{"compound": "amorphous 1:1:2 indium-gallium-zinc oxide", "system": "O atom (neighbours Ga at 1.83 Å (which has 4 O), Zn at 1.89 Å (3 O), In at 2.11 Å (5 O); 3.67 Å from the defect) at an O vacancy (charge +2; the missing O was bonded to 1 In and 2 Zn; nearest metals Zn at 2.0 Å, Zn at 2.4 Å, In at 2.7 Å, Ga at 3.1 Å and Ga at 3.5 Å), broadening = 1 eV, energy calibrated to expt. ZnO peak", "method": "r²SCAN with half a core hole", "remark": "not checked against measurements; a learned potential made the glass", "absolute height of the 1st of 5 peaks in the oxygen K-edge absorption spectrum [Mb]": 1.02, "O K-edge absorption cross section at the 2nd of 5 peaks [Mb]": 0.86, "σ_abs at the 3rd of 5 O K-edge peaks [Mb]": 0.71, "σ_abs at the 4th of 5 O K-edge maxima [Mb]": 0.76, "σ_abs at the 5th of 5 O K-edge maxima [Mb]": 0.51}
{"compound": "the reactant complex of the gas-phase reaction MoO2(acac)2 + cyclo[NHSiH2NHSiH2] → MoO2(NHSiH2NHSiH2OC(CH3)(CHC(O)(CH3)))(acac)", "system": "singlet; second reactant: a molecular model of a silazane ring of two Si; surface modeled: silicon nitride; acac: acetylacetonate", "method": "ωB97X-D3(BJ)", "Mo-O internuclear distance for the bond broken in going from reactants to products [Å]": 2.00, "Mo–O Mayer BO (bond cleaved in the reaction)": 0.94, "Si-N internuclear distance for the bond broken in going from reactants to products [Å]": 1.72, "Si–N Mayer BO (bond cleaved in the reaction)": 1.10, "Mo-N internuclear distance for the bond formed in going from reactants to products [Å]": 3.93, "Mo–N Mayer BO (bond made in the reaction)": 0.00}
{"compound": "zinc-blende GaP", "space_group": "F-43m", "system": "Rh on Ga's site, net spin 1 μB at charge +1 and 0 μB at charge 0", "method": "r²SCAN", "remark": "the spin is unsure; a lower electronic state was found; other motions may carry the capture; the carrier changes its orbital on the way; such barriers missed their lab check, and real ones can be far lower", "Marcus barrier for electron capture in charge state +1 [eV]": 1.52}
{"compound": "cation–anion codoped Pca2₁ ZrO2 (Ta on 6.25% of cation sites, N on 3.12% of anion sites)", "system": "zero stress, single Zr30Ta2O62N2 SQS, homogeneous polarization switching via the tetragonal phase", "method": "r²SCAN+rVV10", "mean anion displacement relative to the cations [Å]": 0.568, "mean effective charge of an anion over its switching displacement [e]": -1.97}
{"compound": "B substituting for Si at the coincidence interface of tetragonal MoSi2(110) with Ti(0001)", "system": "one solute atom per 0.71 nm², matched at 4:9 surface cells, rotated by 0.1°, Ti strained by 2.8% and 2.5%", "method": "RPBE", "remark": "the same calculation in r2SCAN missed its lab check; an idealized interface, with no sites tried inside the Ti; a lower structure may exist; a lower, rearranged form isn't counted; the conductor would break within itself first", "Rice-Wang change in work of separation per solute atom, solute on the MoSi2 fracture surface (negative if embrittling) [eV]": 0.70}
{"compound": "tetragonal Ti2CN", "space_group": "I4_1/amd, no. 141", "system": "vanadium-on-Ti substitution, alloy with ordered site occupancies", "method": "r²SCAN", "remark": "not checked against measurements", "dissolution energy of V with elemental bulk V and Ti as reference states [eV]": 1.33}
{"compound": "solid Zr(C13H14)(OMe)(Me) (C13H14 has SMILES CC(C)(c1ccc[cH-]1)c1ccc[cH-]1)", "system": "molecular crystal, space group P21/c, 4 formula units per primitive cell", "method": "rev-vdW-DF2", "remark": "this method missed its lab check on differences between like compounds; this functional's sublimation energies depend on the pseudopotentials", "Δ_subH at 298 K [kJ mol⁻¹]": 105.8}
{"compound": "amorphous Ta2O5 with 4.7 OH per nm²", "system": "Ta atom (in C6H19N3OTa; bonded to 3 N and O, and to 2 O of the surface) of the adsorbed product of the step O-Ta(NMe2)4* + H2O → O-Ta(NMe2)3(OH)* + HNMe2 (earlier: Ta(NMe2)5 binds at O-H and loses NMe2 as HNMe2), coverage 0.79 per nm²", "method": "r²SCAN+rVV10", "remark": "one small patch, and a learned potential made the glass; the surface is metastable, as it has a lower form; the product may have lower forms", "shortest Ta–N bond length [Å]": 1.99, "maximum Ta–N bond length [Å]": 2.00, "d_Ta-O [Å]": 2.08, "shortest Ta–O_surf bond distance [Å]": 2.07, "largest Ta(adsorbate)–O(surface) bond distance [Å]": 2.27, "height relative to the topmost heavy atom of the surface before adsorption [Å]": 0.1}